Simulation summary

monoclinic hafnia (space group No. 14), Te replacing O, charge +1, spin 1/2, on the O site with 3 Hf at a mean 2.08 Å, about C1 symmetry, nucleus: O with 4 Hf at 2.17 to 2.26 Å, 2.85 Å from the atom with the most spin by PBEsol on HSE06 geometries (remark: this charge is never the stable one) => isotropic ¹⁷O hyperfine coupling a -27.2 MHz, axial ¹⁷O hyperfine coupling b (A∥ = a + 2b) -8.04 MHz, quadrupole coupling eQVzz/h of ¹⁷O -0.60 MHz, net spin on the atom (in its Voronoi cell) 0.062 electrons
HZO (space group No. 7), Co replacing Hf, polar orthorhombic phase, Hf and Zr in alternate (001) planes, charge -1, spin 2, about C1 symmetry, nucleus: O with 1 Co at 2.01 Å, 1 Hf at 2.02 Å and 1 Zr at 2.13 Å, 2.01 Å from the atom with the most spin by DFT-HSE06 => isotropic ¹⁷O hyperfine coupling a -15.0 MHz, axial ¹⁷O hyperfine coupling b (A∥ = a + 2b) -4.12 MHz, quadrupole coupling eQVzz/h of ¹⁷O -2.18 MHz, field-gradient asymmetry η 0.78, net spin on the atom (in its Voronoi cell) 0.120 electrons, net s spin on the atom (in its PAW sphere) 0.008 electrons
monoclinic zirconium dioxide, S replacing O, charge -1, spin 1/2, on the O site with 3 Zr at a mean 2.09 Å, about C1 symmetry, nucleus: O with 4 Zr at 2.15 to 2.28 Å, 3.82 Å from the atom with the most spin by DFT-HSE06 => isotropic ¹⁷O hyperfine coupling a -0.48 MHz, axial ¹⁷O hyperfine coupling b (A∥ = a + 2b) -2.19 MHz, quadrupole coupling eQVzz/h of ¹⁷O -0.52 MHz, field-gradient asymmetry η 0.79, net spin on the atom (in its Voronoi cell) 0.021 electrons, net p spin on the atom (in its PAW sphere) 0.007 electrons
α-Al2O3 (space group R-3c), Mg on Al's site next to Zn on Al's site, charge +1, spin 3/2, about C1 symmetry, nucleus: O with 2 Al at 1.85 to 1.93 Å, 1 Mg at 1.95 Å and 1 Zn at 1.98 Å, 4.2 Å from the atom with the most spin by DFT-HSE06 => isotropic ¹⁷O hyperfine coupling a -12.8 MHz, axial ¹⁷O hyperfine coupling b (A∥ = a + 2b) -16.7 MHz, quadrupole coupling eQVzz/h of ¹⁷O -6.37 MHz, field-gradient asymmetry η 0.63, net spin on the atom (in its Voronoi cell) 0.341 electrons, net s spin on the atom (in its PAW sphere) 0.007 electrons
magnesium oxide, Cr replacing Mg, charge +2, spin 1, about C2h symmetry, nucleus: O with 6 Mg at 2.09 to 2.12 Å, 3.62 Å from the atom with the most spin, mean of 4 alike by DD-PBE0 on HSE06 geometries => isotropic ¹⁷O hyperfine coupling a -0.19 MHz, axial ¹⁷O hyperfine coupling b (A∥ = a + 2b) -0.21 MHz, quadrupole coupling eQVzz/h of ¹⁷O -0.08 MHz, net spin on the atom (in its Voronoi cell) 0.000 electrons
β-gallium(III) oxide (space group No. 12), S replacing O, charge +3, spin 1/2, on the O site with 3 Ga at a mean 1.91 Å, about C1 symmetry, nucleus: O with 1 S at 1.58 Å and 1 Ga at 2.02 Å, 1.58 Å from the atom with the most spin by DFT-HSE06 (remark: this charge is never the stable one) => isotropic ¹⁷O hyperfine coupling a -19.2 MHz, axial ¹⁷O hyperfine coupling b (A∥ = a + 2b) -31.0 MHz, quadrupole coupling eQVzz/h of ¹⁷O -9.28 MHz, field-gradient asymmetry η 0.04, net spin on the atom (in its Voronoi cell) 0.171 electrons, net s spin on the atom (in its PAW sphere) 0.003 electrons
rutile germania (space group No. 136), As–vacancy defect pair (As$_\text{Ge}$–v$_\text{Ge}$), charge -2, spin 1/2, about C1 symmetry, nucleus: O with 2 Ge at 1.77 Å, 2.79 Å from the atom with the most spin by PBEsol on HSE06 geometries => isotropic ¹⁷O hyperfine coupling a -5.58 MHz, axial ¹⁷O hyperfine coupling b (A∥ = a + 2b) -8.71 MHz, net spin on the atom (in its Voronoi cell) 0.057 electrons
zirconium silicate (space group No. 141), oxygen divacancy (v$_\text{O}$–v$_\text{O}$), charge -1, spin 1/2, about C2 symmetry, nucleus: O with 1 Si at 1.61 Å and 2 Zr at 2.21 to 2.24 Å, 2.24 Å from the atom with the most spin, mean of 2 alike by PBEsol on HSE06 geometries (remark: this charge is never the stable one) => isotropic ¹⁷O hyperfine coupling a 3.86 MHz, axial ¹⁷O hyperfine coupling b (A∥ = a + 2b) -1.22 MHz, net spin on the atom (in its Voronoi cell) 0.027 electrons
alpha-quartz silica (space group No. 154), Mg–Na defect pair (Mg$_\text{Si}$–Na$_\text{i}$), charge 0, spin 1/2, about C1 symmetry, nucleus: O with 2 Si at 1.62 Å, 4.82 Å from the atom with the most spin by DFT-HSE06 => isotropic ¹⁷O hyperfine coupling a -8.20 MHz, axial ¹⁷O hyperfine coupling b (A∥ = a + 2b) -2.31 MHz, quadrupole coupling eQVzz/h of ¹⁷O -5.31 MHz, field-gradient asymmetry η 0.26, net spin on the atom (in its Voronoi cell) 0.012 electrons, net s spin on the atom (in its PAW sphere) 0.001 electrons
rutile TiO2 (space group P42/mnm), Ni on Ti's site, charge -2, spin 1, about D2h symmetry, nucleus: O with 3 Ti at 1.94 to 1.97 Å, 4.53 Å from the atom with the most spin, mean of 2 alike by r2SCAN on HSE06 geometries (remark: in a test radical the isotropic part was over 25% off the all-electron value) => isotropic ¹⁷O hyperfine coupling a -0.51 MHz, axial ¹⁷O hyperfine coupling b (A∥ = a + 2b) -0.30 MHz
cubic Y2O3 (space group Ia-3), Al on Y's site next to N on O's site, charge +2, spin 1/2, on the Y site with 6 O at a mean 2.28 Å, about C1 symmetry, nucleus: O with 1 N at 1.39 Å and 3 Y at 2.27 to 2.54 Å, 1.39 Å from the atom with the most spin by PBEsol on HSE06 geometries => isotropic ¹⁷O hyperfine coupling a -7.23 MHz, axial ¹⁷O hyperfine coupling b (A∥ = a + 2b) -33.2 MHz, quadrupole coupling eQVzz/h of ¹⁷O -10.5 MHz, net spin on the atom (in its Voronoi cell) 0.196 electrons
A-type lanthana, Ge replacing La, charge -2, spin 1/2, about C1 symmetry, nucleus: O with 1 Ge at 1.98 Å and 5 La at 2.61 to 2.97 Å, 1.98 Å from the atom with the most spin by r2SCAN on HSE06 geometries (remark: this charge is never the stable one; in a test radical the isotropic part was over 25% off the all-electron value) => isotropic ¹⁷O hyperfine coupling a -11.1 MHz, axial ¹⁷O hyperfine coupling b (A∥ = a + 2b) -6.90 MHz